{"compound": "Cu3Fe2VO6", "space_group": "P-3m1", "method": "r2SCAN", "net spin moment [Bohr magnetons per atom]": 0.00}